r²SCAN gives solute C at the Σ11 (332) [1-10] symmetric tilt boundary of a bcc W bicrystal (segregant areal density 1.06 nm^-2) (remark: this method missed its lab check) a segregation energy from its most stable site in bulk W (negative if bound) (most stable site) of -2.80 eV.
RPBE predicts that F diffusion along the coherent interface of W(001) with TiN(001) (lattices matched 1:1 by surface cells, in-plane rotation 0°, TiN lattice strained to fit by 5.9% and 5.9%) (remark: the same calculation in r2SCAN missed its lab check; an idealized interface; metastable, as the host can rebuild around the defect) has a segregation energy from its most stable site in bulk W (negative if bound) of -1.83 eV.